{"formula": "one adsorbed antimony atom on a dimerized Si(100)-(2×1) surface whose dimer atoms each carry a single chlorine atom", "xc": "PBEsol", "remark": "not checked against measurements; the adatom is metastable, as it's lower once it enters or rearranges the surface", "Ead, free-atom reference (negative for exothermic adsorption) [eV]": -0.080}
{"formula": "a single Au adatom on bare WC(0001), ending in W", "xc": "rev-vdW-DF2", "remark": "the same calculation in r2SCAN+rVV10 missed its lab check on metal adatoms", "Ead, free-atom reference (negative for exothermic adsorption) [eV]": -3.766}
{"formula": "isolated W adatom on strained Ag(111) (in-plane εxx = εyy = −1.5%)", "xc": "RPBE", "remark": "the same calculation in r2SCAN+rVV10 missed its lab check on metal adatoms", "Ead, free-atom reference (negative for exothermic adsorption) [eV]": -1.791}
{"formula": "single Co atom adsorbed on the Au(111) surface at a biaxial tensile strain of 1.5%", "xc": "r2SCAN+rVV10", "remark": "this method missed its lab check on metal adatoms", "Ead, free-atom reference (negative for exothermic adsorption) [eV]": -3.221}
{"formula": "Al adatom on V(110)", "xc": "PBEsol", "remark": "the same calculation in r2SCAN+rVV10 missed its lab check on metal adatoms", "Ead, free-atom reference (negative for exothermic adsorption) [eV]": -3.801}
{"formula": "isolated H adatom on Pd(100)", "xc": "RPBE", "remark": "not checked against measurements; the slab's magnetism may be an artefact", "Ead, free-atom reference (negative for exothermic adsorption) [eV]": -2.620}
{"formula": "Sb adatom on single-layer 1T-ZrS₂", "xc": "r2SCAN+rVV10", "remark": "not checked against measurements", "Ead, free-atom reference (negative for exothermic adsorption) [eV]": -0.804}
{"formula": "isolated Ni adatom on Mg(0001)", "xc": "RPBE", "remark": "the same calculation in r2SCAN+rVV10 missed its lab check on metal adatoms; the adatom is metastable, as it's lower once it enters or rearranges the surface", "Ead, free-atom reference (negative for exothermic adsorption) [eV]": -2.836}
{"formula": "isolated P adatom on Rh(100)", "xc": "r2SCAN+rVV10", "remark": "not checked against measurements; the program warned about an electronic state", "Ead, free-atom reference (negative for exothermic adsorption) [eV]": -6.619}
{"formula": "isolated Nb adatom on Al(111)", "xc": "RPBE", "remark": "the same calculation in r2SCAN+rVV10 missed its lab check on metal adatoms; functionals disagree on its spin", "Ead, free-atom reference (negative for exothermic adsorption) [eV]": -3.599}
{"formula": "a single Au adatom on Ti(0001) under 1.5% of biaxial tension", "xc": "RPBE", "remark": "the same calculation in r2SCAN+rVV10 missed its lab check on metal adatoms", "Ead, free-atom reference (negative for exothermic adsorption) [eV]": -3.641}
{"formula": "a single Co adatom on Cu(100) with Zn in a quarter of its top layer", "xc": "r2SCAN+rVV10", "remark": "this method missed its lab check on metal adatoms; the added element's arrangement is assumed", "Ead, free-atom reference (negative for exothermic adsorption) [eV]": -3.380}